DFT results

HSE06 predicts that the Li–W complex (Li<sub>Zn</sub>–W<sub>In</sub>) in ZnGaInO<sub>4</sub> [P2/m] (with its cations ordered, in its lowest form at each charge) (remark: not checked against measurements) has a relaxation volume in charge state +2 with the Fermi level at the valence band maximum of 4.9 Å^3, a V<sub>rel</sub> (q = +2, E<sub>F</sub> = CBM) of 12.3 Å^3, a ∂E^f/∂ε<sub>biax</sub>, (001) plane, tensile ε > 0, q = +2, E<sub>F</sub> = VBM of 205 meV/% and a dE^f/dε under [100] uniaxial tension, charge state +2, E<sub>F</sub> = E<sub>V</sub> of -8 meV/%.